optPBE-vdW gives triclinic Ba8Rh2AsP [No. 2] (remark: doubtful: it includes the strain energy of another functional's geometry) a mixing enthalpy with respect to C2/m Ba4RhP and C2/m Ba4RhAs of 0.553 meV/atom.